Compound & System & Method & Remark & Result \\
\hline
vacuum-separated HfO2 (101) slab containing 3 cation planes and constructed from the tetragonal structure (space group P42/nmc) & indices based on a 3.6 × 3.6 × 5.2 Å unit cell, bare surfaces & LDA on r2SCAN+rVV10 geometries & not checked against measurements & surface energy per unit area (mean of both faces) 1.47 J m⁻²; ΔE vs. bulk monoclinic (P21/c) 797.5 meV per cation; total energy of the corresponding bulk phase relative to the bulk m-phase (P21/c) 114.6 meV per cation; absolute value of the vacuum-level discontinuity across the film 0.00 eV \\
GeH4 adsorbed on the clean, buckled-dimer Si(100)-p(2×2) surface & coverage 0.85 per nm², reacted: split into GeH3 (on Si) and H (on Si), 1 Ge-H bond opened & ωB97M-V//r2SCAN+rVV10 & the same calculation in r2SCAN+rVV10 missed its lab check; other products may be lower & adsorption energy of the reacted state relative to the gas-phase molecule (negative if exothermic) -2.01 eV \\
CuAu-ordered AlAs2Ga & substitutional Sb impurity at the Ga site (SbGa), atomically ordered alloy, each species in equilibrium with its pure elemental phase & rev-vdW-DF2 with HSE06 band edges & not checked against measurements & formation energy for EF in the middle of the band gap 2.32 eV; lowest-formation-energy charge state at midgap 1 e \\
amorphous In-Zn oxide (In:Zn = 1:2) & O atom (neighbours Zn at 1.99 Å (which has 4 O), Zn at 2.01 Å (4 O), In at 2.14 Å (5 O), In at 2.31 Å (6 O); 2.35 Å from the defect) at interstitial H (charge -1; as H on metal; nearest metals Zn at 1.5 Å, In at 2.2 Å, Zn at 2.5 Å, In at 2.6 Å and Zn at 2.8 Å) & r²SCAN & such values missed their lab check; a learned potential made the glass; usually not the lowest form at this charge; includes a lasting rearrangement of the glass & NQCC C_Q for ¹⁷O 2.81 MHz; η (EFG) 0.40 \\
atomic H adsorbed on Ru(0001) precovered with 1.9 chd per nm² & 1.59 nm² cell, chd: 1,3-cyclohexadiene & rev-vdW-DF2 & this method missed its lab check on clean surfaces; the clean surface's cell may differ in width & weakening of adsorption relative to the clean surface (positive if weaker) 0.04 eV \\
substitutional Co on Ni sites at the (110) twin boundary of MnP-type NiSi & solute concentration at the boundary of 1 atom/0.68 nm² & r²SCAN & not checked against measurements; the fracture surfaces are metastable & Rice-Wang strengthening energy per solute atom (positive = strengthening, negative = embrittling), solute in its most stable site on either fracture surface 0.08 eV; ΔW_sep per unit area with the solute on its preferred fracture surface, at the most stable site 0.02 J m⁻²; surface segregation energy from a substitutional site in bulk NiSi, solute at its most stable site on either fracture surface (negative if bound) 0.07 eV \\
amorphous In2O3 (a-In2O3) & H atom (of a hydroxyl; nearest O at 0.983 and 1.99 Å; its O has In at 2.10 Å (which has 4 O), In at 2.13 Å (5 O)) at interstitial H (charge +1; as a hydroxyl; nearest metals In at 2.7 Å, In at 2.8 Å, In at 3.1 Å, In at 3.2 Å and In at 3.2 Å) & HSE06 on r2SCAN geometries & such values missed their lab check, which had only other elements; a learned potential made the glass; includes a lasting rearrangement of the glass & ²H quadrupole coupling constant C_Q 0.242 MHz; η (EFG) 0.08 \\
bare Mo(110) & reaction Ru(tmm)(CO)3 → C7H5O3Ru* + H* (by C-H scission; Ru(tmm)(CO)3 = tricarbonyl(trimethylenemethane)ruthenium) at a full inhibitor layer of (dimethylamino)trimethylsilane (bound by SiMe3(NMe2) → SiC5H14N* + ½ H2; 2.0 per nm²), 1.54 nm² cell & r2SCAN+rVV10 & - & transition-state C–H distance (reacting atoms) 1.60 Å; transition-state H–Mo distance (reacting atoms) 1.79 Å; transition-state C–Mo distance (reacting atoms) 2.41 Å \\
amorphous 5:1:6 indium-gallium-zinc oxide & O atom (bonded to 1 In, 1 Ga and 2 Zn; 3.15 Å from the defect) at an O vacancy (charge +2; the missing O was bonded to 1 In, 1 Ga and 2 Zn; nearest metals In at 2.2 Å, Zn at 2.6 Å, Zn at 2.8 Å, Ga at 2.9 Å and Zn at 3.0 Å) & LAK on r2SCAN geometries & such values missed their lab check; a learned potential made the glass; the structure isn't a minimum in HSE06 & NQCC C_Q for ¹⁷O 2.60 MHz \\
aluminum arsenide & substitutional B impurity at the As site (BAs), defect charge of -2 & r²SCAN & - & onsite force constant Φii of the boron atom along any direction 14.6 eV/Å² \\
amorphous In-Zn-O with In:Zn = 1:1 & O atom (bonded to 3 In and 1 Zn; 3.63 Å from the defect) at an O vacancy (charge 0; the missing O was bonded to 1 In and 3 Zn; nearest metals In at 1.7 Å, Zn at 1.7 Å, Zn at 1.7 Å, Zn at 2.6 Å and Zn at 3.3 Å) & HSE06 on r2SCAN geometries & such values missed their lab check; a learned potential made the glass & NQCC C_Q for ¹⁷O -2.92 MHz \\
CCHCHC* → CCHCC* + H* on Co(0001) & - & optB88-vdW//rev-vdW-DF2 & the same calculation in rev-vdW-DF2 missed its lab check & activation barrier relative to the adsorbed reactant 1.43 eV \\
La–Al co-doped polar o-phase ZrO2 (Pca2_1) with La on 3.12% and Al on 3.12% of cation sites, compensated by vacancies on 1.56% of O sites & fully relaxed Zr30LaAlO63 supercell, one special quasi-random structure & r2SCAN+rVV10 & not checked against measurements & VRH bulk modulus 188 GPa; VRH shear modulus 101 GPa \\
amorphous InGaZnO4 of low density (5.53 g/cm³) & Ga atom (bonded to 4 O; 3.01 Å from the defect) at interstitial H (charge -1; as a hydroxyl; nearest metals Ga at 2.3 Å, Ga at 2.4 Å, Ga at 3.0 Å, Ga at 3.0 Å and Ga at 3.1 Å) & r²SCAN & not checked against measurements; a learned potential made the glass; metals trap two of the electrons, and in HSE06 such forms are almost never as stable as charge +1; includes a lasting rearrangement of the glass; without the cell's charged background, about 0.2 eV higher per unit of positive charge; with the core hole its sign may differ & Ga 1s XPS binding energy shift (initial-state approximation) referenced to the mean of all Ga sites in the defect-free film 0.10 eV; initial-state Ga 1s core-level binding energy shift relative to the same atom in the defect-free structure 0.15 eV \\
thermal ALD of NiSi2 on Si-terminated NiSi2(111) from NiCp2, then SiH3Cl & doses: 10 Pa for 2 s then 100 Pa for 10 s, with 5 s purges & a mean-field microkinetic model on optB88-vdW//rev-vdW-DF2 (worse than guessing on published processes) & this model missed its lab check; growth from the precursor alone may be false; the model has no sink for the precursor's carbon, so any that stays limits growth; some by-products' volatility is assumed; saturation is unsure, as dense layers rebuild the surface; no growth of NiSi2; that may be false, as this functional puts deposition too far uphill & net growth per cycle of nickel at a deposition temperature of 100 °C 0.00 atoms/nm²; net growth per cycle of silicon at a deposition temperature of 100 °C 0.00 atoms/nm² \\
amorphous SiO2 film surface with an areal OH density of 4.1/nm² & reaction O-H* + Ta(NMe2)5 → O-Ta(NMe2)4* + HNMe2 (Ta(NMe2)5 = pentakis(dimethylamido)tantalum) at a full inhibitor layer of acetic acid (bound by AcOH + OH* → C2H3O2* + H2O; 3.4 per nm²), 1.45 nm² surface unit cell, gas-phase pressure of 10 Pa & transition-state theory on rev-vdW-DF2//r2SCAN+rVV10 & not checked against measurements; one patch of a glass that a learned potential made; the slab has a lower form; with estimated vibrations & log10(r_net / s⁻¹) per site at 150 °C, competing reactions neglected -18.1; log10(r_net / s⁻¹) per site at 250 °C, competing reactions neglected -15.6; log10(r_net / s⁻¹) per site at 350 °C, competing reactions neglected -13.9 \\